First-principles data

With r²SCAN on HSE06 geometries, we obtain for Mn(Ga)-Li(Ga) in alpha-GaN (charge +1, spin 1/2, about Cs symmetry, nucleus: Ga with 4 N at 1.92 to 1.96 Å, 6.12 Å from the atom with the most spin, mean of 2 alike) (remark: the ground state is unsure; may not be the lowest state of this charge; may be spin-contaminated; the isotropic part lacks core polarization; in a test radical the isotropic part was over 25% off the all-electron value) an isotropic hyperfine parameter a(⁶⁹Ga) of 93.2 MHz and an axial hyperfine coupling constant b of ⁶⁹Ga (with A∥ = a + 2b) of 0.15 MHz.